compound & case & functional & remark & result \\
\hline
Ga1 N1 & Mg interstitial (Mg_i), in the energetically most favorable arrangement on its migration route & DFT (PBEsol) & a rival form or path lies close; not checked against measurements & lowest principal value of the elastic dipole (positive if it expands the crystal) (charge +2, Fermi level at the valence band top) 7.4 eV; middle principal value of the elastic dipole (positive if it expands the crystal) (charge +2, Fermi level at the valence band top) 17.2 eV; highest principal value of the elastic dipole (positive if it expands the crystal) (charge +2, Fermi level at the valence band top) 17.2 eV \\
4H-SiC & F interstitial (F_i), minimum-energy configuration at every charge state & DD-r2SCAN & not checked against measurements & lowest principal value of the elastic dipole (positive if it expands the crystal) (charge -1, Fermi level at the valence band top) 11.4 eV; middle principal value of the elastic dipole (positive if it expands the crystal) (charge -1, Fermi level at the valence band top) 11.4 eV; highest principal value of the elastic dipole (positive if it expands the crystal) (charge -1, Fermi level at the valence band top) 16.3 eV \\